First-principles data

We ran PBEsol ΔSCF on r2SCAN+rVV10 geometries on a W atom (in C4O4W; bonded to 4 C, and to 2 Ta of the surface) of the adsorbed product of the step W(CO)5* → W(CO)4* + CO* (earlier: W(CO)6 dissociates at its bond to CO) on bare Ta(110) (coverage 0.81 per nm²) (remark: its lab check passed, but had no case like this; its calibration, in a metal, may not carry over; the product may have lower forms; less sure for a transition metal in a compound) and found that its W 4f7/2 core-level binding energy (CLBE, Fermi-level reference, aligned to one measured peak) is 31.22 eV. When an added W atom (bonded to 4 O at 1.74 to 1.82 Å; 1.4 Å into the amorphous InGaZnO4 from the interface) at W on Ga's site with added F (charge +2; at the interface) in a stack of amorphous InGaZnO4 capped with amorphous Al2O3 is calculated with r2SCAN ΔSCF on HSE06 geometries (remark: atoms' shifts narrowly missed their lab check; one small model of the interface; includes a wider rearrangement of the stack; atoms move off their sites; a final state kept from drawing electrons into an empty level), the W 4f7/2 core level to amorphous InGaZnO4 VBM energy separation (calibrated to one measured peak) is 33.82 eV. We ran RPBE ΔSCF on r2SCAN+rVV10 geometries on a surface W atom (bonded to 10 W, and to O of the adsorbate; 0.3 Å above the adsorbate-free surface's top heavy atom) beside intact adsorbed O2 on clean W(110) (adsorption density 0.88 nm⁻²) (remark: its lab check passed, but had no case like this; at best metastable, as a reacted form is lower) and found that its W 4f7/2 core-level binding energy (CLBE, Fermi-level reference, aligned to one measured peak) is 31.54 eV and its W 4f7/2 chemical shift referenced to the substrate's own W 4f7/2 line is 0.15 eV. We ran LAK ΔSCF on r2SCAN geometries on a W atom (bonded to 2 O at 2.05 to 2.07 Å and 6 W at 2.69 to 3.23 Å; bonded to the added O; in the electrode's outer plane that the polarization points towards) at interstitial O (1.9 Å into the orthorhombic Hf0.5Zr0.5O2 from the electrode's outer plane that the polarization points towards) in a stack of orthorhombic Hf0.5Zr0.5O2 MIM structure (W(001) electrodes, O excess of 6.0 atoms/nm²) (remark: atoms' shifts narrowly missed their lab check; one small model of the interface; the stack has a lower, rebuilt form; includes a wider rearrangement of the stack) and found that its W 4f7/2 core-electron binding energy (CEBE) from the Fermi level, with one-line calibration to experiment is 31.50 eV and its W 4f CLS vs. the average BE in the defect-free electrode interior is 0.46 eV.